First-principles data

## tetragonal calcium peroxide (001)/tetragonal Zr<sub>3</sub>GeO<sub>8</sub>(001) interface
r2SCAN+rVV10 results
work of separation: 0.657 J/m²
shortest distance across: 2.17 Å
interface dipole: -0.656 eV

## cubic gallium phosphide (110)/silicon carbide (110) [F-43m] interface
r2SCAN+rVV10 results
work of separation: 2.42 J/m²
shortest distance across: 1.89 Å
interface dipole: -0.255 eV

## hexagonal nickel antimonide (10-10)/cubic cobalt disilicide (110) interface
r2SCAN+rVV10 results
work of separation: 1.86 J/m²
shortest distance across: 2.31 Å
contact potential: -0.242 eV

## cubic argon(100)/orthorhombic cesium lead bromide (010) interface
r2SCAN+rVV10 results
work of separation: 0.117 J/m²
shortest distance across: 3.72 Å
interface dipole: -0.0717 eV

## tetragonal Nb<sub>4</sub>O<sub>5</sub>(101)/hexagonal lead iodide (0001) [4H polytype] interface
r2SCAN+rVV10 results
remark: this method failed a lab check: work of separation
work of separation: 0.768 J/m²

## cubic calcium sulfide (100)/tetragonal Sr<sub>3</sub>Ti<sub>2</sub>O<sub>7</sub>(001) interface
r2SCAN+rVV10 results
work of separation: 1.41 J/m²
shortest distance across: 2.45 Å
interface dipole: 2.05 eV

## face-centered cubic platinum(111)/orthorhombic magnesium dititanate (001) interface
r2SCAN+rVV10 results
remark: this method failed a lab check: work of separation
work of separation: 1.17 J/m²

## nickel(111)/strontium molybdate (112) stack
r2SCAN+rVV10 results
remark: this method failed a lab check: a work of adhesion's change between two substrates
work of separation: 0.960 J/m²
work of adhesion (at most twice the metal's surface energy): 0.956 J/m²
contact angle: 128 degrees

## Im-3m Fe(111) on Fm-3m CaF2(111)
r2SCAN+rVV10 results
remark: this method failed a lab check: work of separation
work of separation: 1.15 J/m²

## Fm-3m Pt(110) on F-43m BP(110)
r2SCAN+rVV10 results
remark: this method failed a lab check: work of separation
work of separation: 3.52 J/m²

## hexagonal boron nitride (0001)/titanium dioxide (110) [P4<sub>2</sub>/mnm] interface
r2SCAN+rVV10 results
work of separation: 0.322 J/m²
shortest distance across: 2.85 Å
interface dipole: 0.00736 eV

## trigonal neodymium oxyselenide (0001)/trigonal praseodymium(III) oxide (0001) interface
r2SCAN+rVV10 results
work of separation: 2.18 J/m²
shortest distance across: 2.41 Å
interface dipole: 0.170 eV